{"formula": "gas-phase conversion of BBr₂Cl to BBrCl₂ via protonolysis by HCl with release of HBr", "xc": "ωB97M-V//ωB97X-D3(BJ)", "Eckart tunneling factor at the highest transition state (100 °C)": 1.8, "Eckart tunneling factor at the highest transition state (200 °C)": 1.4, "Eckart tunneling factor at the highest transition state (300 °C)": 1.3, "Eckart tunneling factor at the highest transition state (400 °C)": 1.2}